Computed values

Task: estimate the HSE06 result for an O vacancy with added H near the interface of amorphous Al2O3 on amorphous InGa3Zn2O8 (1.2 Å into the amorphous Al2O3 from interface 1) (remark: one site in one model; one charge is only metastable; this method missed its lab check).
Answer: (+1/0) charge transition level above the VBM of amorphous InGa3Zn2O8 4.74 eV, (+1/-1) charge transition level above the VBM of amorphous InGa3Zn2O8 4.10 eV and (0/-1) charge transition level above the VBM of amorphous InGa3Zn2O8 3.47 eV

Task: estimate the r2SCAN result for N-decorated O vacancy near the interface of amorphous HfO2 on amorphous InGa3Zn2O8 (1.0 Å into the amorphous HfO2 from interface 1) (remark: one site in one model; a metastable level in HSE06; the same calculation in HSE06 missed its lab check).
Answer: (0/-1) charge transition level above the VBM of amorphous InGa3Zn2O8 1.28 eV